Computed values

* rock salt GaN with Li on 4.17% of the cation sites and Si on 8.33% of the cation sites, stress-free, one quasi-random Ga42Si4Li2N48 cell: r²SCAN+rVV10 effective coordination number of Ga 5.8, mean bond length of Ga 2.094 Å, effective coordination number of Li 6.0, mean bond length of Li 2.201 Å, effective coordination number of Si 5.6, mean bond length of Si 1.924 Å
* layered hexagonal (held flat) GaN with In on 16.7% of the cation sites, clamped to the wurtzite phase's (0001) plane at +2% biaxial strain, one quasi-random Ga40In8N48 cell: r²SCAN+rVV10 effective coordination number of Ga 3.2, mean bond length of Ga 1.889 Å, effective coordination number of In 3.9, mean bond length of In 2.107 Å, effective coordination number of N 3.1, mean bond length of N 1.907 Å
* Ga-doped m-Hf0.75Zr0.25O2 (P21/c), 12.5 cat% Ga, with 3.12% compensating O vacancies, σ = 0, single SQS configuration, Hf21Zr7Ga4O62: r²SCAN+rVV10 effective coordination number of Ga 5.2, mean bond length of Ga 1.969 Å, effective coordination number of Hf 6.4, mean bond length of Hf 2.109 Å, effective coordination number of Zr 6.5, mean bond length of Zr 2.132 Å